compound  symmetry  functional  result
MnTlNa₂O₄  P2/m  r2SCAN+U  abs(m_spin) on Mn (SOC) 3.39 μ_B
Pu₂CuAgO₈  P-1  r²SCAN  abs(m_spin) on Ag (SOC) 0.32 μ_B; abs(m_spin) on Cu (SOC) 0.60 μ_B; abs(m_spin) on Pu (SOC) 1.68 μ_B
Rh2Cm2O7  Fd-3m  r²SCAN  abs(m_spin) on Rh (SOC) 0.44 μ_B; abs(ms) on Cm (SOC) 5.98 μ_B; net μ_spin (SOC) 11.70 μB per formula unit
Fe₄Hf₃P₄  Immm  r²SCAN  abs(m_spin) on Fe (SOC) 2.14 μ_B; net μ_spin (SOC) 7.91 μB per formula unit
TiPbKCl₆  Cc  r2SCAN+U+rVV10  abs(m_spin) on Ti (SOC) 0.82 μ_B; net μ_spin (SOC) 1.00 μB per formula unit
UCe₂S₅  Pnma  r²SCAN  abs(m_spin) on Ce (SOC) 0.98 μ_B; abs(m_spin) on U (SOC) 1.74 μ_B; net μ_spin (SOC) 3.86 μB per formula unit
TiUNa₂Te₄  P2/m  r2SCAN+rVV10  abs(m_spin) on U (SOC) 2.33 μ_B; abs(m_spin) on Ti (SOC) 1.33 μ_B; net μ_spin (SOC) 3.91 μB per formula unit
CoRaPoO₆  C2  r2SCAN+U  abs(m_spin) on Co (SOC) 0.94 μ_B
Na2SrNpO4  P2/m  r²SCAN  abs(m_spin) on Np (SOC) 2.42 μ_B; net μ_spin (SOC) 2.87 μB per formula unit
OsNaKBr₆  P-31c  r2SCAN+rVV10  abs(m_spin) on Os (SOC) 1.15 μ_B
ZnMn₄Hf  F-43m  r²SCAN  abs(m_spin) on Mn (SOC) 2.97 μ_B
KRaCuF6  P312  r²SCAN  abs(m_spin) on Cu (SOC) 1.22 μ_B
TiPu₂Rb₂S₆  C2/m  r2SCAN+rVV10  abs(m_spin) on Pu (SOC) 4.44 μ_B; abs(m_spin) on Ti (SOC) 0.27 μ_B; net μ_spin (SOC) 9.69 μB per formula unit
TiCr₄Te₈  P-3m1  r2SCAN+rVV10  abs(m_spin) on Ti (SOC) 0.18 μ_B; net μ_spin (SOC) 11.71 μB per formula unit
PuLuRa₂O₆  Fm-3m  r²SCAN  abs(m_spin) on Pu (SOC) 2.55 μ_B
Ni2Pt  Cmcm  r²SCAN  abs(m_spin) on Ni (SOC) 0.89 μ_B; abs(m_spin) on Pt (SOC) 0.37 μ_B; net μ_spin (SOC) 2.01 μB per formula unit
Bi₂CmO₄I  P4/mmm  r²SCAN  abs(ms) on Cm (SOC) 6.32 μ_B
PtMnGe  Pnma  r²SCAN  abs(m_spin) on Mn (SOC) 4.15 μ_B
PbRb₃F₆  P2₁/c  r²SCAN  abs(m_spin) on Pb (SOC) 0.18 μ_B
Na2MnNpS4  P2/m  r²SCAN  abs(m_spin) on Mn (SOC) 4.39 μ_B; abs(m_spin) on Np (SOC) 2.76 μ_B
CmZnSbO  P4/nmm  r²SCAN  abs(ms) on Cm (SOC) 6.20 μ_B
FeCoPt2  I4/mmm  r²SCAN  abs(m_spin) on Fe (SOC) 3.37 μ_B; abs(m_spin) on Co (SOC) 2.12 μ_B; abs(m_spin) on Pt (SOC) 0.38 μ_B; net μ_spin (SOC) 5.97 μB per formula unit
NpGaCs₂Cl₆  Fm-3m  r2SCAN+rVV10  abs(m_spin) on Np (SOC) 3.53 μ_B
Pu₃NaRb₂O₁₂  R-3m  r²SCAN  abs(m_spin) on Pu (SOC) 0.95 μ_B; net μ_spin (SOC) 0.97 μB per formula unit
Hf₂MnSrN₄  Cmcm  r²SCAN  abs(m_spin) on Mn (SOC) 3.10 μ_B
OsNiPbO₆  P312  r2SCAN+U  abs(m_spin) on Ni (SOC) 1.62 μ_B; net μ_spin (SOC) 1.99 μB per formula unit
AlIrFeTa  F-43m  r²SCAN  abs(m_spin) on Fe (SOC) 1.91 μ_B
PuLiCsBr₆  P-31c  r2SCAN+rVV10  abs(m_spin) on Pu (SOC) 3.81 μ_B; net μ_spin (SOC) 3.86 μB per formula unit
CoSc₆Te₂  P-62m  r²SCAN  abs(m_spin) on Co (SOC) 1.11 μ_B
MnW₃  Pm-3n  r²SCAN  abs(m_spin) on Mn (SOC) 2.86 μ_B
AmY₂F₈  C2/m  r²SCAN  abs(m_spin) on Am (SOC) 6.29 μ_B; net μ_spin (SOC) 6.87 μB per formula unit
Co₂BiBP₂O₁₀  P2₁/m  r2SCAN+U  abs(m_spin) on Co (SOC) 2.63 μ_B